optB86b-vdW on r²SCAN geometries run on NbB2 (space group P6/mmm), diffusion of interstitial Na (remark: not checked against measurements) finished: migration barrier (within the (001) plane) = 0.83 eV, migration barrier (in all three dimensions) = 1.57 eV, solution energy at the highest saddle (against bulk Na) = 12.14 eV, energy of the true interstitial above the lowest form, where it takes a host atom's site = 0.47 eV, migration barrier as a true interstitial, never resting on a host atom's site = 0.37 eV
optB86b-vdW on r²SCAN geometries run on ZrN (space group Fm-3m), vacancy-mediated K diffusion, on the Zr sublattice, in a pair with one Zr vacancy (remark: not checked against measurements; activation energies built on it missed their lab check) finished: migration barrier (in all three dimensions) = 4.17 eV, top of the highest hop in which the guest moves (above the lowest guest-vacancy pair) = 2.49 eV
PBEsol on r²SCAN geometries run on RuSi (space group Pm-3m), vacancy-mediated Fe diffusion, on the Ru sublattice, in a pair with one Ru vacancy (remark: not checked against measurements; an upper bound; activation energies built on it missed their lab check) finished: migration barrier (in all three dimensions) = 3.93 eV, top of the highest hop in which the guest moves (above the lowest guest-vacancy pair) = 3.53 eV
HSE06 on r²SCAN geometries run on TaN (space group P-62m), diffusion of interstitial Ru (remark: not checked against measurements; a hybrid on so coarse a k-mesh is unreliable in a metal) finished: migration barrier (along [001]) = 2.68 eV
r²SCAN run on diffusion of the pair of substitutional S and a vacancy on Al sites along the Σ5 (310)[001] symmetric tilt grain boundary in CsCl-type IrAl (remark: not checked against measurements; a path might leave an antisite behind) finished: migration barrier (along [1-30]) = 4.96 eV, migration barrier in the easiest direction minus the bulk's = -0.21 eV, migration barrier in the easiest direction minus the bulk's, plus the segregation energy = -2.43 eV
r²SCAN run on IrO2 (space group P4_2/mnm), diffusion of interstitial Na (remark: not checked against measurements) finished: migration barrier (along [001]) = 0.23 eV, upper bound on the migration barrier (in all three dimensions) = 3.32 eV, solution energy at the highest saddle (against bulk Na) = 1.35 eV
RPBE on r²SCAN geometries run on TiSi2 (space group Cmcm), vacancy-mediated Pd diffusion, replacing titanium, paired with a titanium vacancy, with a < c < b (remark: not checked against measurements; activation energies built on it missed their lab check) finished: migration barrier (along [001]) = 3.81 eV, upper bound on the migration barrier (within the (010) plane) = 4.43 eV, upper bound on the migration barrier (in all three dimensions) = 5.64 eV, top of the highest hop in which the guest moves (above the lowest guest-vacancy pair) = 3.81 eV
GGA-PBEsol run on diffusion of the interstitial C in bulk RhAl (remark: the same calculation in r2SCAN missed its lab check) finished: migration barrier = 0.53 eV
r²SCAN run on diffusion of the pair of substitutional In and a vacancy on Al sites along the Σ5 (210)[001] symmetric tilt grain boundary in L12 Al3Sc (remark: not checked against measurements) finished: migration barrier (along [001]) = 1.16 eV, migration barrier (along [1-20]) = 1.16 eV, migration barrier in the easiest direction minus the bulk's = 0.01 eV, migration barrier in the easiest direction minus the bulk's, plus the segregation energy = -1.26 eV
r²SCAN run on alpha-CaF2, diffusion of interstitial Br, path: the lowest for long-range travel within one plane, charge -1 (remark: not checked against measurements) finished: migration barrier = 0.32 eV, migration volume (positive if pressure raises the barrier) = -6.1 Å³, slope of the migration barrier with tensile biaxial strain in the (001) plane (minimum over orientations) = -5 meV/%, slope of the migration barrier with tensile biaxial strain in the (001) plane (maximum over orientations) = 76 meV/%, slope of the migration barrier with tensile strain under uniaxial stress along [110] (minimum over orientations) = -85 meV/%, slope of the migration barrier with tensile strain under uniaxial stress along [110] (maximum over orientations) = 82 meV/%
RPBE+D4 run on diffusion of the interstitial C along the coincidence interface of Al-terminated θ-CuAl2(001) with two sheets of graphene, 3:20 surface unit cell match, twist angle 15°, graphene strain 3.5% and -0.4% (remark: the same calculation in r2SCAN missed its lab check; an idealized interface; its electronic state is unsure; its dispersion energy is unsure) finished: migration barrier (along [010]) = 1.09 eV, migration barrier (along [-100]) = 1.09 eV, migration barrier in the easiest direction minus the bulk's = 0.23 eV, migration barrier in the easiest direction minus the bulk's, plus the segregation energy = 0.26 eV
PBEsol on r²SCAN geometries run on NbSi2 (space group P6_222), vacancy-mediated Cu diffusion, on the Si sublattice, in a pair with one Si vacancy (remark: not checked against measurements; activation energies built on it missed their lab check) finished: migration barrier (along [001]) = 0.82 eV, upper bound on the migration barrier (in all three dimensions) = 1.01 eV, top of the highest hop in which the guest moves (above the lowest guest-vacancy pair) = 0.82 eV
RPBE on r²SCAN geometries run on ScAl (space group Pm-3m), vacancy-mediated Ti diffusion, on the Al sublattice, in a pair with one Al vacancy (remark: not checked against measurements; the whole cell distorts, so it may depend on the cell's size; an upper bound; activation energies built on it missed their lab check) finished: migration barrier (in all three dimensions) = 2.59 eV, top of the highest hop in which the guest moves (above the lowest guest-vacancy pair) = 1.66 eV
r²SCAN run on boundary diffusion of interstitial H along the [001]-axis Σ5 (210) symmetric tilt grain boundary in CsCl-type RuAl (remark: not checked against measurements) finished: migration barrier (along [001]) = 0.28 eV, migration barrier (along [1-20]) = 0.70 eV, migration barrier in the easiest direction minus the bulk's = 0.08 eV, migration barrier in the easiest direction minus the bulk's, plus the segregation energy = -0.32 eV
PBEsol on r²SCAN geometries run on NiAl (space group Pm-3m), Os migration by the vacancy mechanism, starting from Os on Al's site and a vacancy of Al, whose lowest pair has Os moved to Ni's site (remark: not checked against measurements; a lower, disordered structure isn't counted; an upper bound; activation energies built on it missed their lab check) finished: migration barrier (in all three dimensions) = 1.97 eV, top of the highest hop in which the guest moves (above the lowest guest-vacancy pair) = 1.25 eV
PBEsol on r²SCAN geometries run on Ni3Si (space group Pm-3m), Ge migration by the interstitial mechanism (remark: not checked against measurements) finished: migration barrier (within the (100) plane) = 0.79 eV, migration barrier (in all three dimensions) = 1.24 eV, solution energy at the highest saddle (against bulk Ge) = 4.47 eV